First-principles data

compound & symmetry & system & functional & remark & result \\
\hline
cubic tantalum(IV) carbide (TaC) & Fm-3m, No. 225 & free-standing 0.89 nm thick (100) film, thickness of 4 atomic planes & PBEsol on rescaled r2SCAN geometries & not checked against measurements & excess energy with respect to bulk at 0 K 0.282 eV atom⁻¹; energy relative to bulk, normalised to the nominal surface area (T = 0 K) 1.83 J/m2 \\
cubic ScAl2 & Fd-3m, No. 227 & free-standing 0.46 nm diameter [110] nanowire, 5 atoms/cell, cell formula Al3Sc2 & r²SCAN & not checked against measurements; magnetic here, unlike the bulk, perhaps spuriously & formation energy per atom relative to the bulk compound at 0 K (chemical potential of excess atoms taken from scandium metal) 1.657 eV atom⁻¹; excess energy per unit nominal surface area at 0 K with metallic scandium as the reference for surplus atoms 1.71 J/m2 \\
cubic cobalt monosilicide (CoSi) & P213, No. 198 & free-standing 1.32 nm diameter [111] nanowire, 98 atoms/cell, cell formula Co49Si49 & PBEsol on rescaled r2SCAN geometries & not checked against measurements & excess energy with respect to bulk at 0 K 0.567 eV atom⁻¹; energy relative to bulk, normalised to the nominal surface area (T = 0 K) 2.84 J/m2 \\
cubic AlOs & Pm-3m, No. 221 & free-standing 0.57 nm diameter [111] nanowire, 10 atoms/cell, cell formula Al5Os5 & RPBE on rescaled r2SCAN geometries & not checked against measurements; partly reconstructed from the ideal cut & excess energy with respect to bulk at 0 K 1.409 eV atom⁻¹; energy relative to bulk, normalised to the nominal surface area (T = 0 K) 2.35 J/m2 \\